Calculated properties

Within DFT (LDA), a rutile TiO2 supercell (16 formula units) with 1 In and 1 P substituting for Ti atoms (most stable ordering identified (Cm), optimized at zero stress, undistorted rutile axes labeled so that a ≤ b) (remark: the same calculation in r2SCAN+rVV10 missed its lab check; the cell is polar, so this may be a frozen ferroelectric's response; undoped rutile TiO2 comes out much too soft) is found to have an ω_soft (E ∥ a) of 60 cm-1, a soft phonon frequency for polarization along b of 60 cm-1, a frequency of the c-polarised soft phonon of 137 cm-1, an a-axis soft-mode contribution normalized to the a-axis ionic dielectric constant of 0.40, a fractional soft-mode contribution to ε_ion along b of 0.40 and a Δε_soft/ε_ion along c of 0.16. The band of the O-H stretch of OH bonded to Ga and In (one mode per cell) at the reacting site after the step O-SiH2(NHtBu)* + H2O → O-SiH2(OH)* + tBuNH2 (earlier: SiH2(NHtBu)2 binds at O-H and loses NHtBu as tBuNH2) on amorphous InGaZnO4 with 6.9 OH per nm² (1.2 nm² cell) was studied in DFT-PBEsol (remark: one small patch, and a learned potential made the glass; the product may have lower forms), where its mean internuclear distance r of the bonds taking part in the stretch equals 0.977 Å. The reaction Hf-O + H2 → Hf-H + H-O of one molecule with one Hf-O bond in amorphous HfAl2O5 (at one 2.11 Å bond picked as typical, with the attacked Hf bonded to 8 O, and the leaving O to 2 Al and 1 Hf at angles of 106° and 113° to the bond) was studied in transition-state theory on r2SCAN+rVV10 (remark: not checked against measurements; a learned potential made the glass; other bonds change too; the attacked bond doesn't fully break; no tunnelling or back reaction), where its log10(A/s⁻¹) at 25 °C (ZPE term included in A) equals 13.6, its log10(A/s⁻¹) at 400 °C (ZPE term included in A) equals 13.1 and its log10(A/s⁻¹) at 900 °C (ZPE term included in A) equals 12.9. Within r2SCAN+rVV10, a metal-ferroelectric-metal stack of (001)-oriented P4mm PbZr0.5Ti0.5O3 and Rh(001) electrodes at zero bias (16 cation planes thick, ending in (Zr,Ti)O2 below and PbO above, ordered alloy, fcc Rh strained to fit the film, single domain, polarized toward the top interface, at the interface that the polarization points away from) (remark: not checked against measurements; the electrode is strained by up to 6.0%) is found to have an areal density of Ti(film)–Rh(electrode) contacts of 12.6 per nm², a minimum distance between Ti in the film and Rh in the electrode of 3.00 Å and a ⟨d⟩ of Ti(film)–Rh(electrode) contacts of 3.01 Å. Within CCSD(T)//ωB97X-D3(BJ), gaseous Ta(NMe2)2 (name: bis(dimethylamido)tantalum) (remark: not checked against measurements) is found to have a VIE of 5.91 eV, an EA_adiab of 0.13 eV and a VDE (anion) of 0.35 eV. Within hybrid DFT (HSE06), a pair made of Ge at the La position and a La vacancy in hexagonal La2O3 (charge -1, spin 1/2, about C1 symmetry, nucleus: O with 4 La at 2.37 to 2.48 Å, 2.78 Å from the atom with the most spin) (remark: this charge is never the stable one) is found to have an isotropic hyperfine interaction with the oxygen-17 nucleus of -8.20 MHz, an axial component of the ¹⁷O hyperfine tensor, (A∥ − A_iso)/2 of -9.41 MHz, an electric quadrupole interaction constant eQV_zz/h of O-17 of -1.14 MHz, a η of 0.09, a ∫(ρ↑ − ρ↓) dV over the atom's Voronoi cell of 0.053 electrons and a PAW-sphere s spin population of the atom of 0.001 electrons. Within r2SCAN+rVV10 on rev-vdW-DF2 geometries, an ordered monolayer of the phosphonic acid C6H7O3P (R-PO(OH)2 → RPO3H* + H*, R = phenyl, H* on a surface anion) on bare tetragonal SrTiO3(001), SrO-ended (4.95 molecules per nm², 3 per cell) (remark: this kind of calculation missed its lab check; such changes were mostly too negative) is found to have a work function change upon coating (vacuum level shift, no band bending) of 1.72 eV. RhCl(CO)2 on Rh(211) with 5.6 preadsorbed Cl atoms per nm² (surface cell area 1.07 nm²) was studied in rev-vdW-DF2 (remark: this method missed its lab check on clean surfaces; the layer rearranges into a higher form than its reference, and a lower one may exist), where its E_ads (negative if bound) equals -3.15 eV. An In atom (with a share of the trapped electrons; neighbours O at 2.31, 2.39, 2.41 and 2.45 Å; nearest metal Ga at 3.32 Å; 2.78 Å from the defect) at interstitial H (charge -1; as a hydroxyl; nearest metals Zn at 2.4 Å, Ga at 2.6 Å, In at 2.7 Å, In at 2.8 Å and Ga at 3.0 Å) in amorphous In-Ga-Zn oxide (In:Ga:Zn = 2:3:1) was studied in HSE06 ΔSCF on r2SCAN geometries (remark: not checked against measurements; a learned potential made the glass; it may ionize in a larger cell; metals trap two of the electrons, and in HSE06 such forms are almost never as stable as charge +1; without the cell's charged background, about 0.2 eV higher per unit of positive charge), where its In 3d core-level binding energy shift relative to the In average in the defect-free film equals -1.17 eV. Within r2SCAN ΔSCF on r2SCAN+rVV10 geometries, a Ti atom (bonded to 4 Cl, and to As of the surface) of intact adsorbed TiCl4 on clean (110) surface of GaAs (adsorption density 0.74 nm⁻²) (remark: not checked against measurements; less sure, as electrons probably drifted into a level that the hole pulls down; less sure for a transition metal in a compound) is found to have a Ti 2p3/2 chemical shift referenced to the titanium atom bonded to 4 Cl in the free TiCl4 molecule of -3.76 eV and a Ti 2p3/2 core-level shift minus its initial-state part, relative to Ti bonded to 4 Cl in gas-phase TiCl4 of -2.98 eV. Within rev-vdW-DF2//r2SCAN+rVV10, SiHMe3 adsorbed on bare wurtzite ZnO(10-10) (coverage 0.75 per nm², reacted: split into SiC3H9 (on O) and H (on Zn), 1 Si-H bond opened) (remark: not checked against measurements; other products may be lower) is found to have a reactive adsorption energy from the gas (negative if exothermic) of -1.54 eV. Within hybrid DFT (HSE06), a Se-vacancy complex in Si-I (most stable configuration of each charge state) (remark: a charge isn't stable at this strain) is found to have a change in defect formation energy at +2% biaxial strain in the (001) plane, most favorable orientation, charge state -1, Fermi level at the VBM of -91 meV. Within hybrid DFT (HSE06), a regular Si-Si bond with added H near the interface of SiO2 on Si0.75Ge0.25(001) strained to Si (located in Si0.75Ge0.25, interface 1 at a distance of 1.6 Å) (remark: one site in one model) is found to have a total spin magnetization in charge state +1 of 0.00 μB, a shortest interatomic distance from the H atom to a bonded neighbour, Si, charge state +1 of 1.589 Å and an IAO partial charge on H (charge state +1) of -0.18 e. Within hybrid DFT (HSE06), a pair made of Y at the Hf position and an O vacancy in hafnon (HfSiO4) (most stable configuration of each charge state) (remark: not checked against measurements) is found to have a minimum eigenvalue of the elastic dipole tensor P(q = +1), electron chemical potential at the VBM (positive for a defect that expands the host) of 5.7 eV, an intermediate principal value of the elastic dipole tensor (positive = expansive) for charge state +1, Fermi level at the VBM of 11.3 eV and a maximum eigenvalue of the elastic dipole tensor Pij for q = +1 and EF = E_VBM (positive = expansive) of 19.7 eV. The etch step (*O)2(*S)SiF + HF(g) + NH3(g) → (*O)2SiF2 + *SH + NH3(g) (HF breaking the Si-S back bond, with NH3 as the proton's relay; S in place of one of the site's O neighbours) on low-cristobalite SiO2(101) carrying 4.9 single silanol (≡Si–OH) sites per nm² (1.63 nm² surface cell) was studied in rev-vdW-DF2//r2SCAN+rVV10 (remark: r2SCAN+rVV10 missed its lab check on barriers), where its E(TS) − E(separated reactants) equals -0.43 eV and its backward activation energy Ea,b (adsorbed products as reference) equals 0.27 eV. Within DFT-PBEsol, the band of the antisymmetric stretch of H bonded to Mo and Si (mixed with the symmetric stretch of H bonded to Mo and Si; one mode per cell) at the reacting site before the step SiH2* → SiH* + H* (earlier: SiH4 dissociates at its bond to H, then the fragment gives H to the face) on bare Mo(110) (1.1 nm² cell) (remark: not checked against measurements) is found to have an infrared intensity I⊥ (per cell, field perpendicular to the surface plane) of 0.6 km/mol. Within HSE06 on r2SCAN geometries, an In atom (bonded to 5 O; 3.83 Å from the defect) at an O vacancy (charge +2; the missing O was bonded to 1 In and 3 Zn; nearest metals Zn at 1.8 Å, Zn at 2.0 Å, Zn at 2.2 Å, In at 2.4 Å and Ga at 3.5 Å) in In-Ga-Zn oxide (amorphous, 1:1:4 metal atomic ratio) (remark: such values missed their lab check, which had only other elements; a learned potential made the glass) is found to have a ¹¹⁵In nuclear quadrupole coupling constant (C_Q) of 279 MHz. Within DFT (r2SCAN), substitutional Pt on the Zr site in amorphous Ru50Zr50 (site-averaged) (remark: a learned potential made the glass) is found to have an atoms-in-molecules (AIM) charge on Pt of -1.16 e, an atomic volume of Pt from Bader analysis of 21.6 Å^3, a magnetic moment per Pt atom of 0 μB and a nearest-neighbor distance of Pt of 2.73 Å. a missing In atom near the Al2O3/InP(001) interface, In-terminated on the InP side (InP side of interface 1 (upper cation-terminated (001) face, against Al2O3), 3.5 Å deep, coordinated by 4 P) was studied in hybrid DFT (HSE06) (remark: one site in one model; one charge is only metastable; the defect moves or rebonds away from this site; this method missed its lab check), where its (0/-3) charge transition level above the VBM of amorphous Al2O3 equals 3.19 eV and its trap level (0/-3) below EC of a-Al2O3 equals 2.25 eV. A C interstitial defect in RuO2 (space group P42/mnm) (minimum-energy position, CN = 4 (C–O), via dissociation of CH4 into dissolved C and free H2) was studied in DFT (r2SCAN) (remark: not checked against measurements; run without spin, though r2SCAN would give the crystal moments), where its solution energy without ZPE correction equals 3.91 eV and its heat of solution with zero-point correction equals 3.41 eV. Within r2SCAN on HSE06 geometries, a pair made of O at the C position and Ti at the Si position in 4H-SiC (4H polytype, charge +1, spin 1/2, on the hexagonal site of C and the quasi-cubic site of Si, about Cs symmetry, nucleus: Ti with 3 C at 2.00 to 2.14 Å and 1 O at 2.13 Å, part of the defect and with the most spin) is found to have a ∫(ρ↑ − ρ↓) dV over the atom's Voronoi cell of 0.805 electrons. Ti at the Hf position in HfO2 (space group Pca21) (charge -2, spin 1, about C1 symmetry, nucleus: Hf with 7 O at 2.04 to 2.23 Å, 3.88 Å from the atom with the most spin) was studied in DD-PBE0 on HSE06 geometries (remark: the electron may be partly the host's own), where its ∫(ρ↑ − ρ↓) dV over the atom's Voronoi cell equals 0.004 electrons. the gas-phase dissociative ionization e⁻ + VCl3(NEt2) → VCl2(NEt2)⁺ + Cl + 2 e⁻ was studied in PBE0-D3(BJ)//ωB97X-D3(BJ) (remark: not checked against measurements), where its thermochemical threshold at 0 K equals 11.07 eV. A pair made of Ge at the Zr position and Y at the Zr position in monoclinic ZrO2 (charge 0, spin 1/2, about C1 symmetry, nucleus: O with 3 Zr at 2.05 to 2.17 Å, 2.74 Å from the atom with the most spin) was studied in PBEsol on HSE06 geometries (remark: a lower, rearranged state exists), where its isotropic hyperfine interaction with the oxygen-17 nucleus equals -2.19 MHz, its axial component of the ¹⁷O hyperfine tensor, (A∥ − A_iso)/2 equals -4.60 MHz, its electric quadrupole interaction constant eQV_zz/h of O-17 equals -0.48 MHz and its ∫(ρ↑ − ρ↓) dV over the atom's Voronoi cell equals 0.028 electrons. initially bare anatase TiO2(001), after adsorbing 7.0 HBr per nm² (1.28 nm² cell) was studied in r2SCAN+rVV10 (remark: a rebuilt layer, which a real surface needn't reach; from a provisional projection; the starting surface has a lower form), where its mean H-O ICOHP for added H bonded to 1 O equals -8.79 eV and its mean H-O bond order (ICOBI) for added H bonded to 1 O equals 0.71. the first transition state in the aqueous cleavage of the Si-O bond of Si(CH3)2-O in the ring Si(CH3)2O(SiH2O) (a cluster model of a low-k organosilicate) by F⁻ (3 further explicit waters, etchant at 1 mol/L, associative path; at this point: Si-F forms) was studied in ωB97M-V/SMD//B3LYP-D4, where its WBI of the Si–O bond to the leaving group equals 0.62, its IAO charge on the central Si atom equals 1.68 e, its partial charge on the leaving oxygen from intrinsic atomic orbital analysis equals -1.06 e and its Wiberg bond index (WBI) for the incipient Si–F bond equals 0.08. The recoil ejection of O from the surface of surface obtained by adding 4.8 O atoms per nm² to bare Al(111) (9.763 eV O recoil perpendicular to and away from the surface, site 0.01 Å below the outermost atom, 3 O–Al surface bonds, cell area 0.83 nm², 0 K, one run) was studied in r2SCAN molecular dynamics, where its instantaneous Ek of O in the surface-normal direction at 60.09 fs equals 1.01 eV, its instantaneous Ek of O in the surface-normal direction at 76.22 fs equals 0.71 eV, its instantaneous Ek of O in the surface-normal direction at 94.17 fs equals 0.52 eV and its instantaneous Ek of O in the surface-normal direction at 115.17 fs equals 0.36 eV. Within LAK on r2SCAN geometries, an O atom (of a hydroxyl; neighbours Zn at 2.02 Å (which has 4 O), Zn at 2.11 Å (5 O), Ga at 2.23 Å (4 O); H at 0.967 Å; 0.97 Å from the defect) at interstitial H (charge -1; as a hydroxyl; nearest metals Ga at 2.5 Å, Zn at 2.5 Å, Zn at 2.5 Å, Ga at 3.0 Å and Ga at 3.0 Å) in amorphous Ga-Zn oxide (Ga:Zn = 2:1) (remark: such values missed their lab check; a learned potential made the glass; metals trap two of the electrons; includes a lasting rearrangement of the glass) is found to have a nuclear quadrupole coupling constant C_Q of ¹⁷O of -7.32 MHz and a quadrupole asymmetry parameter η of 0.51. A pair made of C at the O position and F at the O position in cubic In2O3 (charge 0, spin 1/2, about C1 symmetry, nucleus: F with 2 In at 2.16 to 2.19 Å, part of the defect, 3.0 Å from the atom with the most spin) was studied in hybrid DFT (HSE06) (remark: this charge is never the stable one; in a test radical the isotropic part was over 25% off the all-electron value), where its isotropic part of the fluorine-19 hyperfine coupling equals 5.44 MHz and its anisotropic hf coupling A_aniso of ¹⁹F (A∥ = A_iso + 2A_aniso) equals 9.73 MHz. Within DD-PBE0 on HSE06 geometries, a pair made of Al at the Hf position and La at the Hf position in HfZrO4 (space group Pc) (polar orthorhombic phase, Hf and Zr in alternate (001) planes, charge -1, spin 1/2, about C1 symmetry, nucleus: La with 8 O at 2.21 to 2.95 Å, part of the defect, 2.6 Å from the atom with the most spin) (remark: this charge is never the stable one; the isotropic part lacks core polarization) is found to have a ¹³⁹La isotropic hyperfine coupling constant of 35.3 MHz and a b(¹³⁹La) (A∥ = a_iso + 2b) of 16.2 MHz. Within rev-vdW-DF2, the reaction SiH3N(CH3)2* → N(CH3)2* + SiH3* on Si-terminated C54-TiSi2(111) precovered with 4.4 CH3CH(CH3)O per nm² (surface cell area 1.36 nm²) (remark: this method missed its lab check on clean surfaces' barriers; the surface itself rearranges; the layer rearranges into a lower form than its reference; an adsorbed state may be short-lived; it may split as it lands; the layer has a lower arrangement that the search missed; counts from the reactant's rearranged layer; the top may be too high, as its layer is in a higher form than the reactant's; the search may have missed a lower arrangement of the layer) is found to have a forward activation barrier from the adsorbed reactant of 3.01 eV. Within rev-vdW-DF2, the band of the Al-N stretch of NH2 bonded to Al (mixed with the rock of NH2 bonded to Al; motion of the slab's own bonds; 5 modes per cell) at the reacting site after the step N-H* + MoO2Cl2 → N-MoO2Cl* + HCl on AlN(10-10) with 1 ML NH2 atop surface Al and 1 ML H atop surface N (one per site) (cell area 0.9 nm²) (remark: the product may have lower forms) is found to have a mean internuclear distance r of the bonds taking part in the stretch of 1.836 Å.